Computed values

Formula	Space group	Method	Result
Rb2Sn(OH)6	R-3	r2SCAN	cell volume per atom 11.4 Å³/atom
TaV<sub>2</sub>Al<sub>4</sub>	I4/mmm, #139	r2SCAN	ε<sub>2</sub> at 3 eV excluding the intraband (Drude) term 16; ε<sub>2</sub> at 5 eV excluding the intraband (Drude) term 15
Li<sub>2</sub>Pt(OH)<sub>6</sub>	P2<sub>1</sub>/c, #14	r2SCAN	electron density-of-states effective mass 4.5 m_0; N<sub>c</sub> at 300 K 2.4e+20 cm^-3; ΔE to next CB 0.00 eV; m<sub>h</sub> 16 m_0; m<sub>dh</sub>* 19 m_0; N<sub>v</sub> at 300 K 2.1e+21 cm^-3
Co3(C2O4)(SeO3)2	C2/m	r2SCAN+U	magnetic moment 0.00 μB/atom